Simulation summary

Within rSCAN, NbW (space group Pm-3m) (remark: doubtful: it includes the strain energy of another functional's geometry) is found to have a ΔH_mix from the Im-3m end members Nb and W of -40.28 meV atom⁻¹.